Simulation summary

With harmonic transition-state theory on RPBE//rev-vdW-DF2, we obtain for the splitting of CH2NH* into CH2* and NH* on the Ni2Al3(10-11) surface with aluminum as the outermost layer a log10(kf/s⁻¹) at 200 °C of -0.9, a log10(kf/s⁻¹) at 300 °C of 1.7, a log10(kf/s⁻¹) at 400 °C of 3.5, a log10 of the reverse rate constant in s⁻¹ at 300 °C, per site at unit coverages of -6.3 and a log10 of the probability of reaction per surface impingement from the gas at 300 °C of 0.0.

With harmonic transition-state theory on optB88-vdW//rev-vdW-DF2, we obtain for the ligand-dissociation step Ru(cyclo[CH2CHCHCHCHCH])* ⟶ Ru* + cyclo[CH2CHCHCHCHCH]* at the Ru(10-11) surface (remark: the same calculation in rev-vdW-DF2 missed its lab check on barriers; an adsorbate's ring lies on the surface, and has nearly left its metal; the barrier may be too low, as DFT didn't follow the whole path) a log10(kf/s⁻¹) at 200 °C of 6.7, a log10(kf/s⁻¹) at 300 °C of 7.8 and a log10(kf/s⁻¹) at 400 °C of 8.6.

Calculations on BH2OC(CH3)(CHC(CH3)(O))(a) → BHOC(CH3)(CHC(CH3)(O))(a) + H(a) on rhodium(211) with harmonic transition-state theory on r²SCAN+rVV10//rev-vdW-DF2 (remark: the same calculation in rev-vdW-DF2 missed its lab check on barriers; a lower, chelated state may have been missed; the slab's lower magnetic state isn't used) yield a log10(kf/s⁻¹) at 200 °C of 10.4, a log10(kf/s⁻¹) at 300 °C of 10.9 and a log10(kf/s⁻¹) at 400 °C of 11.2.

Calculations on the reaction Pt(CH2CHCH2)2* → Pt(CH2CHCH2)* + CH2CHCH2* on Si-terminated PtSi(011) (axes b < a < c) precovered with 15.8 Si per nm² (in-plane cell area 1.58 nm²) with harmonic transition-state theory on optB88-vdW//rev-vdW-DF2 (remark: the same calculation in rev-vdW-DF2 missed its lab check on clean surfaces' barriers; the surface itself rearranges; the barrier may be far too high, as the path may not begin at the reactant's lowest pose; the search may have missed a lower arrangement of the layer; may be too fast, as any rise to the separated fragments isn't counted) yield a log10(kf/s⁻¹) at 200 °C of 4.9, a log10(kf/s⁻¹) at 300 °C of 6.2 and a log10(kf/s⁻¹) at 400 °C of 7.1.

With harmonic transition-state theory on optB88-vdW//rev-vdW-DF2, we obtain for the reaction CH3OH* → CH3* + OH* on Mo(321) precovered with 2.7 CH2CHCH2 per nm² (1.11 nm² cell) (remark: the same calculation in rev-vdW-DF2 missed its lab check on clean surfaces' barriers; a structure isn't fully relaxed) a log10(kf/s⁻¹) at 200 °C of 7.3, a log10(kf/s⁻¹) at 300 °C of 8.6, a log10(kf/s⁻¹) at 400 °C of 9.6 and a log10 of the reverse rate constant in s⁻¹ at 300 °C, per site at unit coverages of -9.6.

With harmonic transition-state theory on optB88-vdW//rev-vdW-DF2, we obtain for SiClN(CH3)2* decomposition to N(CH3)2* and SiCl* over the Si-terminated (210) facet of HfSi (lattice parameters ordered b < c < a) (remark: the same calculation in rev-vdW-DF2 missed its lab check on barriers) a log10(kf/s⁻¹) at 200 °C of 5.1, a log10(kf/s⁻¹) at 300 °C of 6.6, a log10(kf/s⁻¹) at 400 °C of 7.7 and a log10 of the reverse rate constant in s⁻¹ at 300 °C, per site at unit coverages of 8.6.

With harmonic transition-state theory on r²SCAN+rVV10//rev-vdW-DF2, we obtain for the reaction SiBrI2* → SiI2* + Br* on Si-terminated Mo5Si3(110) (remark: the same calculation in rev-vdW-DF2 missed its lab check on barriers; further bonds break past the saddle) a log10(kf/s⁻¹) at 200 °C of 11.0, a log10(kf/s⁻¹) at 300 °C of 11.3, a log10(kf/s⁻¹) at 400 °C of 11.6 and a log10 of the reverse rate constant in s⁻¹ at 300 °C, per site at unit coverages of 2.5.

Calculations on the elementary step Ir(CH2CHCH2)3* → Ir(CH2CHCH2)2* + CH2CHCH2* over Ir(111) in the presence of 3.7 preadsorbed CH3C species per nm² (in-plane cell area 1.61 nm²) with harmonic transition-state theory on r²SCAN+rVV10//rev-vdW-DF2 (remark: the same calculation in rev-vdW-DF2 missed its lab check on clean surfaces' barriers) yield a log10(kf/s⁻¹) at 200 °C of 2.1, a log10(kf/s⁻¹) at 300 °C of 4.0, a log10(kf/s⁻¹) at 400 °C of 5.4, a log10 of the reverse rate constant in s⁻¹ at 300 °C, per site at unit coverages of -21.5 and a log10 of the reactive uptake coefficient at 300 °C, excluding site blocking by the layer of -5.1.